Crystal  Symmetry  Case  Functional  Remark  Result
NiAl  Pm-3m  randomly placed Si atoms on Al sites, 25.0 per 100 lattice sites, or 50% of the Al sites  PBEsol  -  density of states at the Fermi level 0.26 states/(eV atom)
amorphous mixed oxide of indium, gallium and zinc in the atomic proportions 2:3:1  -  O atom (bonded to 1 In and 2 Zn at 1.92 to 2.06 Å), defect-free quenched configuration #6  r2SCAN  such values missed their lab check; a learned potential made the glass  ¹⁷O C_Q 3.78 MHz; quadrupolar asymmetry 0.52
GaN (gallium(III) nitride)  P63mc  Mn substituting for Ga at an a-type threading edge dislocation (TED), Burgers vector 1/3⟨11-20⟩, line along [0001], glide plane (1-100), core structure: 8 ring, one defect per 10.4 Å of line  r2SCAN  -  Mn nearest-neighbour distance at the dislocation core (q = -1) 2.12 Å; Löwdin atomic charge of Mn at the dislocation core (defect charge state -1) 1.34 e; Hirshfeld magnetic moment of Mn at the dislocation core in charge state -1 4.43 μB; distance of the lowest-energy site from the dislocation core centre, charge state -1 2.3 Å; Voronoi excess volume, before segregation, of its most favourable core site at charge -1 15.6 %
the reaction Ti(CH3)2Cp2* → Ti(CH3)2(Cp)* + (Cp)* on Si-terminated C54-TiSi2(111) precovered with 13.2 H per nm²  -  1.82 nm² cell  harmonic transition-state theory on RPBE//rev-vdW-DF2  the surface itself rearranges; the layer rearranges into a lower form than its reference; the layer has a lower arrangement that the search missed; counts from the reactant's rearranged layer; the top may be too high, as its layer is in a higher form than the reactant's; the search may have missed a lower arrangement of the layer; may include a further rebuilding of the surface; a lower path may have been missed; may be too fast, as any rise to the separated fragments isn't counted; the reactant is unbound in this method, so this means little  log₁₀ of the forward rate constant kf (s⁻¹) at 200 °C -10.6; log₁₀ of the forward rate constant kf (s⁻¹) at 300 °C -6.5; log₁₀ of the forward rate constant kf (s⁻¹) at 400 °C -3.7
elementary step CH3CHCHC* + * → CH3CCHC* + H* on Rh(100)  -  -  harmonic transition-state theory on rev-vdW-DF2  this method missed its lab check on barriers  log₁₀ of the forward rate constant kf (s⁻¹) at 200 °C 6.0; log₁₀ of the forward rate constant kf (s⁻¹) at 300 °C 7.2; log₁₀ of the forward rate constant kf (s⁻¹) at 400 °C 8.0; 300 °C reverse rate constant per site at unit coverages, log10(k/s⁻¹) 6.9
thermal atomic layer deposition of Ru on Ru(10-11) using CpRu(CO)2Et and H2O  -  doses: 10 Pa for 2 s then 100 Pa for 10 s, with 5 s purges  a mean-field microkinetic model on optB88-vdW//rev-vdW-DF2 (worse than guessing on published processes)  this model missed its lab check; the model has no sink for the precursor's carbon, so any that stays limits growth  onset temperature of the ALD window in a scan from 50 to 400 °C 250 °C
amorphous mixed oxide of indium, gallium and zinc in the atomic proportions 2:1:3  -  Zn atom (bonded to 4 O; 3.63 Å from the defect) at an O vacancy holding two H (charge +2; as one H on metal and a hydroxyl; the missing O was bonded to 4 In; nearest metals In at 2.2 Å, In at 2.2 Å, In at 2.5 Å, Zn at 3.0 Å and In at 3.1 Å)  r2SCAN  such values missed their lab check; a learned potential made the glass; includes a lasting rearrangement of the glass  QCC C_Q for Zn-67 15.8 MHz; quadrupolar asymmetry 0.64
hydroxylated α-Al2O3(0001), with 15.3 bridging OH per nm²  -  band of the symmetric Si-Cl stretch of Cl bonded to Si (mixed with the motion of the slab's own bonds; skeletal bend at Al bonded to six O; one mode per cell) at the reacting site after the step O-H* + Si(nPr)Cl3 → O-Si(nPr)Cl2* + HCl, 1.4 nm² cell  PBEsol  not checked against measurements; the product may have lower forms; less sure, as it couples to atoms that were held; rough, from few k-points  absolute IR intensity A per cell (E ∥ surface, both directions summed) 63 km/mol
wet-etch step in which OH⁻ breaks the Si-O bond of Si(OH)2F-OH in water  -  associative pathway, 3 additional explicit waters, etchant concentration 1 mol/L  ωB97M-V/C-PCM//B3LYP-D4  this method missed its lab check  G(reactant complex) − G(separated reactants) at 25 °C -31.1 kJ/mol; Gibbs energy of activation Δ‡G for TS1 measured from the isolated reactants (formation of the Si-O bond, 25 °C) 15.3 kJ/mol; Gibbs energy of the addition intermediate at 25 °C measured from the isolated reactants -25.7 kJ/mol; ΔG(TS2, Si–O cleavage + 2 H transfers) vs. separated reactants at 25 °C 17.5 kJ/mol; G_rel of the product complex (25 °C, reference: infinitely separated reactants) -30.8 kJ/mol
non-crystalline In-Zn oxide of metal composition In:Zn = 1:2  -  O atom (bonded to 2 In and 1 Zn; 3.03 Å from the defect) at interstitial H (charge -1; as a hydroxyl; nearest metals Zn at 2.4 Å, In at 2.5 Å, Zn at 2.6 Å, In at 2.7 Å and Zn at 2.7 Å)  r2SCAN  such values missed their lab check; a learned potential made the glass; it may ionize in a larger cell; metals trap two of the electrons, and in HSE06 such forms are almost never as stable as charge +1  ¹⁷O C_Q 2.72 MHz; quadrupolar asymmetry 0.70
amorphous mixed oxide of indium, gallium and zinc in the atomic proportions 1:4:1  -  O atom (bonded to 1 In, 2 Ga and 1 Zn; 2.98 Å from the defect) at an O vacancy holding two H (charge 0; as two H on metals; the missing O was bonded to 1 In, 1 Ga and 1 Zn; nearest metals Zn at 2.1 Å, Ga at 2.2 Å, In at 2.6 Å, Ga at 2.8 Å and Zn at 3.1 Å)  r2SCAN  not checked against measurements; a learned potential made the glass; with the core hole its sign may differ  initial-state O 1s core-level binding energy shift relative to the O average in the defect-free film 0.13 eV; initial-state contribution to the O 1s binding energy shift, referenced to the same atom with no defect present 0.02 eV
ZrO2 (polar orthorhombic Pca2₁) doped with Ga on 6.25% of the cation sublattice and charge-balanced by vacancies on 1.56% of O sites  -  (001) film, equibiaxial strain 0%, one SQS realization (Zr30Ga2O63), lowest unconstrained path found for polarization switching in 32 f.u.  HSE06 on r²SCAN+rVV10 geometries  not checked against measurements  polarization switching barrier 19.6 meV per formula unit